The reaction Cl(g) → Cl(surface) on Cl/Rh(100) with 7.0 Cl atoms nm⁻² adsorbed on the originally clean surface (cell area 1.15 nm²) was studied in rev-vdW-DF2//r2SCAN+rVV10 (remark: r2SCAN+rVV10 missed its lab check; r2SCAN+rVV10's magnetism here may be an artefact), where its mean reaction energy (from zero up to this coverage) equals -3.54 eV.
Within r2SCAN+rVV10, a 3-atom Zn cluster on α-cristobalite SiO2(101) with 2.4 OSiMe3 and 2.4 OH per nm² (lowest form found, unreacted with the surface) (remark: this method missed its lab check; an atom lies within the surface; may include a change of the surface itself; includes the cost of raising sunken adatoms to the surface) is found to have an energy to detach one atom as an isolated adatom of 0.28 eV.
An O atom (bonded to 2 Ga and 1 Zn at 1.81 to 1.98 Å) in amorphous oxide of Ga and Zn in the atomic ratio 5:1 (pristine structure from quench run 6) was studied in r2SCAN with semicore states (remark: such values missed their lab check; a learned potential made the glass), where its quadrupole coupling C_Q of ¹⁷O equals 4.76 MHz.
Within RPBE on rescaled rev-vdW-DF2 geometries, Zn in place of one Si atom 5.6 Å below the Si-terminated ZrSi2(021) surface (axes c < a < b) (remark: the same calculation in rev-vdW-DF2 missed its lab check on pure metals) is found to have a substitution energy (Zn taken from solid Zn, Si returned to solid Si) of 0.73 eV.